{"compound": "Sr4NiPtCu2P4", "space_group": "#44", "method": "r²SCAN", "average distance between Pt and its 3 nearest neighbours [Å]": 2.415}